Simulation summary

- HfPd8 (I4/mmm): DFT (r2SCAN) width of hyperbolic range 0.00 eV, mean interband ε2 from 800 to 2500 nm 39
- BiC2SbTi4 (P-6m2): DFT (r2SCAN) width of hyperbolic range 0.00 eV, mean interband ε2 from 800 to 2500 nm 33
- MgS3Y2 (I4/mmm): DFT (r2SCAN) width of hyperbolic range 0.64 eV, mean interband ε2 from 800 to 2500 nm 11
- BiPd2Sr (R-3m): r²SCAN+rVV10 width of hyperbolic range 0.29 eV, mean interband ε2 from 800 to 2500 nm 17